Compound	Space group	Functional	Result
tetragonal Ba2CuUO6	I4/m	r²SCAN+U	number of 5p electrons per barium atom in filled states 5.9; centre of gravity of the occupied Ba 5p states with respect to the top of the valence band -11.49 eV; number of 3d electrons per copper atom in filled states 9.2; centre of gravity of the occupied Cu 3d states with respect to the top of the valence band -3.55 eV; number of 6d electrons per uranium atom in filled states 1.9; centre of gravity of the occupied U 6d states with respect to the top of the valence band -3.71 eV
rhombohedral Ca3Y	R-3m	r2SCAN meta-GGA	number of 4d electrons per yttrium atom in filled states 2.1; mean energy of the filled yttrium 4d states measured from the Fermi level -0.60 eV
triclinic C13H13F2NO5	P-1	r²SCAN+rVV10	number of 2p electrons per carbon atom in filled states 2.6; centre of gravity of the occupied C 2p states with respect to the top of the valence band -5.15 eV; number of 1s electrons per hydrogen atom in filled states 0.7; centre of gravity of the occupied H 1s states with respect to the top of the valence band -5.34 eV; number of 2p electrons per oxygen atom in filled states 4.4; centre of gravity of the occupied O 2p states with respect to the top of the valence band -4.03 eV
monoclinic ZrNbTe3	C2/m	r²SCAN+rVV10	number of 4d electrons per zirconium atom in filled states 3.1; mean energy of the filled zirconium 4d states measured from the Fermi level -3.02 eV; number of 4d electrons per niobium atom in filled states 4.4; mean energy of the filled niobium 4d states measured from the Fermi level -2.28 eV; number of 5s electrons per tellurium atom in filled states 1.7; mean energy of the filled tellurium 5s states measured from the Fermi level -11.94 eV
Li2ScHfPd2In2	P-4m2	r2SCAN meta-GGA	number of 3d electrons per scandium atom in filled states 1.8; mean energy of the filled scandium 3d states measured from the Fermi level -1.54 eV; number of 5d electrons per hafnium atom in filled states 3.0; mean energy of the filled hafnium 5d states measured from the Fermi level -1.91 eV; number of 4d electrons per palladium atom in filled states 9.2; mean energy of the filled palladium 4d states measured from the Fermi level -3.42 eV
monoclinic C12H18O2S	C2	r²SCAN+rVV10	number of 2p electrons per carbon atom in filled states 3.0; centre of gravity of the occupied C 2p states with respect to the top of the valence band -4.48 eV; number of 1s electrons per hydrogen atom in filled states 0.7; centre of gravity of the occupied H 1s states with respect to the top of the valence band -5.15 eV; number of 2p electrons per oxygen atom in filled states 4.8; centre of gravity of the occupied O 2p states with respect to the top of the valence band -3.01 eV
C4H7Al3FN2O12P3	P-1	r²SCAN+rVV10	number of 2p electrons per oxygen atom in filled states 5.1; centre of gravity of the occupied O 2p states with respect to the top of the valence band -3.01 eV; number of 2p electrons per nitrogen atom in filled states 3.2; centre of gravity of the occupied N 2p states with respect to the top of the valence band -5.54 eV; number of 1s electrons per hydrogen atom in filled states 0.6; centre of gravity of the occupied H 1s states with respect to the top of the valence band -5.73 eV
monoclinic VAsO2	C2/m	r²SCAN+U	number of 2p electrons per oxygen atom in filled states 4.9; mean energy of the filled oxygen 2p states measured from the Fermi level -5.43 eV
Ag3Au6Zn	P21/m	r2SCAN meta-GGA	number of 4d electrons per silver atom in filled states 9.9; mean energy of the filled silver 4d states measured from the Fermi level -4.63 eV; number of 5d electrons per gold atom in filled states 9.8; mean energy of the filled gold 5d states measured from the Fermi level -4.52 eV; number of 3d electrons per zinc atom in filled states 10; mean energy of the filled zinc 3d states measured from the Fermi level -7.81 eV
monoclinic ordered Cs0.5Rb1.5AgBi	Pm	r²SCAN+rVV10	number of 6s electrons per bismuth atom in filled states 1.8; centre of gravity of the occupied Bi 6s states with respect to the top of the valence band -9.66 eV; number of 6p electrons per bismuth atom in filled states 4.5; centre of gravity of the occupied Bi 6p states with respect to the top of the valence band -0.77 eV
triclinic MgZn4(Se2O4)(Se2O5)2(SeO3)2	P1	r2SCAN meta-GGA	number of 3d electrons per zinc atom in filled states 9.9; centre of gravity of the occupied Zn 3d states with respect to the top of the valence band -5.78 eV; number of 4p electrons per selenium atom in filled states 2.2; centre of gravity of the occupied Se 4p states with respect to the top of the valence band -5.73 eV; number of 2p electrons per oxygen atom in filled states 4.8; centre of gravity of the occupied O 2p states with respect to the top of the valence band -4.11 eV
BaRhPtBi2	P21/m	r²SCAN+rVV10	number of 6s electrons per bismuth atom in filled states 1.8; mean energy of the filled bismuth 6s states measured from the Fermi level -11.36 eV; number of 6p electrons per bismuth atom in filled states 3.5; mean energy of the filled bismuth 6p states measured from the Fermi level -3.38 eV
monoclinic CoNi4Ir2	C2/m	r2SCAN meta-GGA	number of 3d electrons per cobalt atom in filled states 7.6; mean energy of the filled cobalt 3d states measured from the Fermi level -2.97 eV; number of 3d electrons per nickel atom in filled states 8.8; mean energy of the filled nickel 3d states measured from the Fermi level -2.24 eV; number of 5d electrons per iridium atom in filled states 8.0; mean energy of the filled iridium 5d states measured from the Fermi level -3.60 eV
triclinic C14H18N4O12Zn	P-1	r²SCAN+rVV10	number of 2p electrons per carbon atom in filled states 2.4; centre of gravity of the occupied C 2p states with respect to the top of the valence band -5.34 eV; number of 2p electrons per oxygen atom in filled states 4.7; centre of gravity of the occupied O 2p states with respect to the top of the valence band -3.51 eV
tetragonal TiNb2Mo	P4/mmm	r2SCAN meta-GGA	number of 3d electrons per titanium atom in filled states 2.8; mean energy of the filled titanium 3d states measured from the Fermi level -1.16 eV; number of 4d electrons per niobium atom in filled states 4.3; mean energy of the filled niobium 4d states measured from the Fermi level -1.81 eV; number of 4d electrons per molybdenum atom in filled states 5.3; mean energy of the filled molybdenum 4d states measured from the Fermi level -2.03 eV
trigonal NaZnRhF6	P-31c	r2SCAN meta-GGA	number of 3d electrons per zinc atom in filled states 10; centre of gravity of the occupied Zn 3d states with respect to the top of the valence band -4.44 eV; number of 4d electrons per rhodium atom in filled states 7.1; centre of gravity of the occupied Rh 4d states with respect to the top of the valence band -1.74 eV; number of 2p electrons per fluorine atom in filled states 5.6; centre of gravity of the occupied F 2p states with respect to the top of the valence band -4.30 eV
monoclinic K3AcPu2O9	C2	r²SCAN+U	number of 3p electrons per potassium atom in filled states 5.9; centre of gravity of the occupied K 3p states with respect to the top of the valence band -12.51 eV; number of 6d electrons per actinium atom in filled states 1.1; centre of gravity of the occupied Ac 6d states with respect to the top of the valence band -2.53 eV; number of 5f electrons per actinium atom in filled states 0.5; centre of gravity of the occupied Ac 5f states with respect to the top of the valence band -1.97 eV
tetragonal Pd6InBi	P4/mmm	r2SCAN meta-GGA	number of 4d electrons per palladium atom in filled states 9.4; mean energy of the filled palladium 4d states measured from the Fermi level -2.59 eV; number of 5s electrons per indium atom in filled states 1.2; mean energy of the filled indium 5s states measured from the Fermi level -5.86 eV; number of 5p electrons per indium atom in filled states 1.9; mean energy of the filled indium 5p states measured from the Fermi level -3.71 eV
cubic YAl4Sn	F-43m	r2SCAN meta-GGA	number of 5p electrons per tin atom in filled states 2.2; mean energy of the filled tin 5p states measured from the Fermi level -3.35 eV
monoclinic C10H20N2NiS4	P21/c	r²SCAN+rVV10	number of 2p electrons per carbon atom in filled states 2.8; centre of gravity of the occupied C 2p states with respect to the top of the valence band -5.99 eV; number of 3p electrons per sulfur atom in filled states 4.3; centre of gravity of the occupied S 3p states with respect to the top of the valence band -3.28 eV
Tl3UBr6	P21/c	r²SCAN+U	number of 4p electrons per bromine atom in filled states 5.3; centre of gravity of the occupied Br 4p states with respect to the top of the valence band -3.28 eV
monoclinic Cu2HgSiTe2S2	C2	r2SCAN meta-GGA	number of 3d electrons per copper atom in filled states 9.8; centre of gravity of the occupied Cu 3d states with respect to the top of the valence band -2.09 eV; number of 5d electrons per mercury atom in filled states 10; centre of gravity of the occupied Hg 5d states with respect to the top of the valence band -7.43 eV; number of 3p electrons per silicon atom in filled states 2.3; number of 5s electrons per tellurium atom in filled states 1.8
tetragonal GaRhTaO6	P42nm	r2SCAN meta-GGA	number of 5d electrons per tantalum atom in filled states 2.3; centre of gravity of the occupied Ta 5d states with respect to the top of the valence band -4.80 eV; number of 2p electrons per oxygen atom in filled states 4.9; centre of gravity of the occupied O 2p states with respect to the top of the valence band -3.67 eV
monoclinic Cs2Au2ThSe4	C2/m	r²SCAN+rVV10	number of 5p electrons per cesium atom in filled states 6.0; centre of gravity of the occupied Cs 5p states with respect to the top of the valence band -8.89 eV; number of 5d electrons per gold atom in filled states 9.6; centre of gravity of the occupied Au 5d states with respect to the top of the valence band -3.77 eV; number of 6d electrons per thorium atom in filled states 2.4; number of 5f electrons per thorium atom in filled states 0.6